Simulation summary

crystal & case & method & remark & energy change on moving the solute from its most stable site in bulk Ru to this site (negative if bound) [eV] \\
\hline
interstitial C at the asymmetric 53-degree grain boundary (12 -10 -2 3)/(-4 -6 10 13) in hcp Ru & site 2 of 123, sorted from most to least stable with an ML potential, 0.77 solute atoms nm⁻² & RPBE & not checked against measurements & -1.26 \\